Calculated properties

SrLa2Se3 (strontium lanthanum selenide) in P-3m1 by r²SCAN+rVV10 => number of 5d electrons per lanthanum atom in filled states 2.1, number of 4f electrons per lanthanum atom in filled states 0.2, mean energy of the filled lanthanum 4f states measured from the Fermi level -2.54 eV, number of 4p electrons per selenium atom in filled states 4.8, mean energy of the filled selenium 4p states measured from the Fermi level -4.32 eV
Fe-Pt-Ga compound Fe5Pt6Ga in Immm by DFT-r2SCAN => saturation magnetisation μ_0M_s 1.26 T, degree of spin polarisation at the Fermi energy -52 %